{"compound": "H/Si(100)-(2×1) at one H per dimer atom", "system": "reaction Ru(PhEt)(Et-chd) → Ru(PhEt)* + Et-chd (Ru(PhEt)(Et-chd) = (1-ethyl-1,4-cyclohexadiene)(ethylbenzene)ruthenium), 1.18 nm² periodic slab model", "method": "ωB97M-V//r2SCAN+rVV10", "remark": "r2SCAN+rVV10 missed its lab check on barriers; a lower path may exist; from a constrained structure, not a true saddle", "transition-state energy relative to the separated reactants [eV]": -0.11}
{"compound": "HfO2", "space_group": "Pca21", "system": "Ti on Hf's site, net spin 0 μB at charge 0 and 1 μB at charge -1", "method": "r2SCAN", "remark": "such values missed their lab check", "ΔE_rel at q = 0, initial geometry q = -1 [eV]": 0.94, "HR factor, q = 0, starting at the q = -1 geometry": 18, "effective mode energy in charge state 0, one-dimensional 0/-1 configuration coordinate [meV]": 45, "ΔE_rel at q = -1, initial geometry q = 0 [eV]": 0.95, "HR factor, q = -1, starting at the q = 0 geometry": 19, "effective mode energy in charge state -1, one-dimensional 0/-1 configuration coordinate [meV]": 43}
{"compound": "gaseous IrF2", "system": "name: iridium difluoride", "method": "ωB97M-V//ωB97X-D3(BJ)", "remark": "not checked against measurements; includes a large, rough spin-orbit shift", "electron affinity (vertical) [eV]": 2.42, "vertical detachment energy of the anion [eV]": 2.57}
{"compound": "isolated Be⁰–Cr⁰ atom pair", "system": "lowest-energy electronic solution found, vs. two non-interacting atoms", "method": "scalar-relativistic Hartree-Fock", "remark": "not checked against measurements", "interaction potential at an internuclear distance of 2.2 Å [eV]": 0.338}
{"compound": "elementary step *CHNH → *CNH + *H on the Si/Ti-terminated (131) facet of TiSi2 (C54 structure, a < b < c)", "method": "rev-vdW-DF2", "remark": "this method missed its lab check", "intrinsic activation energy of the surface step, from the adsorbed reactant [eV]": 0.82}
{"compound": "bare Ru(0001) surface", "system": "reaction Ru(C6H6)(chd) → Ru(chd)* + C6H6* (Ru(C6H6)(chd) = (benzene)(1,3-cyclohexadiene)ruthenium) at a full inhibitor layer of acetic acid (bound by AcOH → C2H3O2* + ½ H2; 7.6 per nm²), in-plane cell area 1.57 nm², pressure of the gas 10 Pa", "method": "transition-state theory on r2SCAN+rVV10", "remark": "not checked against measurements; a structure isn't fully relaxed; a surface atom is drawn up, over an unknown barrier; from a constrained structure, not a true saddle; the final products' energy is unknown; the top may be a constrained point on the way into the layer; with estimated vibrations", "log10 of the net rate per site in s⁻¹ at 150 °C, ignoring competing reactions": -68.4, "log10 of the net rate per site in s⁻¹ at 250 °C, ignoring competing reactions": -55.6, "log10 of the net rate per site in s⁻¹ at 350 °C, ignoring competing reactions": -46.8}
{"compound": "CoSi", "space_group": "P213", "system": "F trapped at a vacancy of Si, F next to 6 Co and 3 Si", "method": "PBEsol on rescaled r2SCAN geometries", "remark": "not checked against measurements", "interstitial F–vacancy binding energy without zero-point correction (positive = attractive) [eV]": 3.46, "F–vacancy binding energy (relative to interstitial F, positive for attraction, with r2SCAN ZPE correction) [eV]": 3.50}
{"compound": "the gas-phase reaction Hf(CH3O)3Cp + cyclo[OSiH2OSiH2] → Hf(OSiH2OSiH2OCH3)(CH3O)2Cp", "system": "second reactant: a molecular model of a siloxane ring of two Si; surface modeled: silica", "method": "PW6B95-D3(BJ)//ωB97X-D3(BJ)", "remark": "not checked against measurements", "molar reaction enthalpy ΔrH at T = 298 K [kJ/mol]": -167.1}